Simulation summary

crystal, case, theory, remark, "Marcus-theory energy barrier to hole capture, initial charge -2 [eV]"
beta-Ga2O3, "C interstitial defect, overall spin moment 1 μB when the defect charge is -1, 0 μB when it is -2", DD-r2SCAN, "the host also self-traps holes; such barriers missed their lab check, and real ones can be far lower", 1.99